Calculated properties

Task: estimate the r²SCAN result for interstitial Ca diffusion in A-La2O3 (path: the lowest for long-range travel within one plane, charge +2) (remark: not checked against measurements).
Answer: Em(ΔV/V0 = -1.5%, hydrostatic strain) 1.840 eV, Em(ΔV/V0 = +1.5%, hydrostatic strain) 1.413 eV, diffusion barrier at -2% equibiaxial strain in the (001) plane 1.095 eV, lowest migration barrier over all orientations with uniaxial stress along [100] giving -1% strain 1.546 eV and lowest migration barrier over all orientations with uniaxial stress along [100] giving +1% strain 1.623 eV

Task: estimate the r²SCAN result for interstitial Ni diffusion in cuprite Cu2O (path: the lowest for long-range travel, charge +1) (remark: a rival form or path lies close; the supercell may bias an open shell's anisotropy; a doubtful electronic state; not checked against measurements).
Answer: Em(ΔV/V0 = -1.5%, hydrostatic strain) 0.497 eV, Em(ΔV/V0 = +1.5%, hydrostatic strain) 0.637 eV, diffusion barrier with -2% equibiaxial strain applied in the (001) plane (most favourable orientation) 0.512 eV, diffusion barrier with +2% equibiaxial strain applied in the (001) plane (most favourable orientation) 0.525 eV, lowest migration barrier over all orientations with uniaxial stress along [110] giving -1% strain 0.552 eV and lowest migration barrier over all orientations with uniaxial stress along [110] giving +1% strain 0.547 eV

Task: estimate the r²SCAN result for Al migration by the interstitial mechanism in ZrSiO4 (I41/amd) (path: the lowest for long-range travel along one line, charge +3) (remark: not checked against measurements).
Answer: Em(ΔV/V0 = -1.5%, hydrostatic strain) 0.544 eV, Em(ΔV/V0 = +1.5%, hydrostatic strain) 0.433 eV, diffusion barrier at -2% equibiaxial strain in the (001) plane 0.657 eV, diffusion barrier at +2% equibiaxial strain in the (001) plane 0.339 eV, lowest migration barrier over all orientations with uniaxial stress along [100] giving -1% strain 0.587 eV and lowest migration barrier over all orientations with uniaxial stress along [100] giving +1% strain 0.513 eV

Task: estimate the r²SCAN result for Fe migration by the interstitial mechanism in MgO (Fm-3m) (path: the lowest for long-range travel, charge +2) (remark: a rival form or path lies close; the supercell may bias an open shell's anisotropy; not checked against measurements).
Answer: Em(ΔV/V0 = -1.5%, hydrostatic strain) 0.286 eV, Em(ΔV/V0 = +1.5%, hydrostatic strain) 0.261 eV, diffusion barrier with -2% equibiaxial strain applied in the (001) plane (most favourable orientation) 0.315 eV, lowest migration barrier over all orientations with uniaxial stress along [110] giving -1% strain 0.288 eV and lowest migration barrier over all orientations with uniaxial stress along [110] giving +1% strain 0.325 eV

Q: What does r²SCAN give for interstitial Be diffusion in anatase TiO2 (path: the lowest for long-range travel, charge +2) (remark: not checked against measurements)?
A: The Em(ΔV/V0 = -1.5%, hydrostatic strain) is 1.232 eV, the Em(ΔV/V0 = +1.5%, hydrostatic strain) is 1.247 eV, the diffusion barrier at -2% equibiaxial strain in the (001) plane is 1.498 eV, the diffusion barrier at +2% equibiaxial strain in the (001) plane is 0.914 eV, the lowest migration barrier over all orientations with uniaxial stress along [100] giving -1% strain is 1.273 eV and the lowest migration barrier over all orientations with uniaxial stress along [100] giving +1% strain is 1.148 eV.

Q: What does r²SCAN give for Br migration by the interstitial mechanism in rhombohedral LaAlO3 (R-3c) (path: the lowest for long-range travel, charge -1) (remark: rough, as the host's stress is far from linear; a rival form or path lies close; an unconfirmed saddle; not checked against measurements)?
A: The Em(ΔV/V0 = -1.5%, hydrostatic strain) is 1.504 eV, the Em(ΔV/V0 = +1.5%, hydrostatic strain) is 1.472 eV and the diffusion barrier at +2% equibiaxial strain in the (001) plane is 1.583 eV.

Task: estimate the r²SCAN result for Vac(Be)-mediated Ni(Be) diffusion in wurtzite BeO (P6_3mc, no. 186) (path: the lowest for long-range travel within one plane, charge -2) (remark: a rival form or path lies close; the supercell may bias an open shell's anisotropy; not checked against measurements).
Answer: Em(ΔV/V0 = -1.5%, hydrostatic strain) 1.836 eV, Em(ΔV/V0 = +1.5%, hydrostatic strain) 1.772 eV, diffusion barrier at -2% equibiaxial strain in the (001) plane 2.068 eV, diffusion barrier at +2% equibiaxial strain in the (001) plane 1.534 eV, lowest migration barrier over all orientations with uniaxial stress along [100] giving -1% strain 1.852 eV and lowest migration barrier over all orientations with uniaxial stress along [100] giving +1% strain 1.724 eV